Simulation summary

thiophene adsorbed on amorphous SiO2 with 4.1 OH per nm², coverage 0.69 per nm², intact
functional: RPBE-D3//r2SCAN+rVV10
remark: the same calculation in r2SCAN+rVV10 missed its lab check; one small patch, and a learned potential made the glass; the surface is metastable, as it has a lower form
binding energy to the surface (negative if bound): -0.64 eV

HfCp2Me2 adsorbed on hydroxylated α-Al2O3(0001), with 15.3 bridging OH per nm², coverage 0.73 per nm², intact
functional: rev-vdW-DF2//r2SCAN+rVV10
remark: not checked against measurements
binding energy to the surface (negative if bound): -0.79 eV

SO2 adsorbed on Si(100)-(2×1), with one OH and one H on each dimer, and every OH on the same side of the row, coverage 0.85 per nm², intact
functional: r2SCAN+rVV10
remark: not checked against measurements; at best metastable, as a reacted form is lower in r2SCAN+rVV10
binding energy to the surface (negative if bound): -0.57 eV

MeSH adsorbed on fluorinated monoclinic HfO2(-111), with 18.3 F per nm², coverage 0.76 per nm², intact
functional: ωB97M-V//r2SCAN+rVV10
remark: not checked against measurements; the surface is metastable, as it has a lower form; a bond of the surface opens
binding energy to the surface (negative if bound): -0.88 eV